Calculated properties

With HSE06, we obtain for ordered In0.75Ga0.25P in Amm2 (remark: doubtful: it includes the strain energy of another functional's geometry) an energy of mixing ΔE_mix (reference states: GaP and InP, both in space group P42/mnm) of 20.91 meV/atom.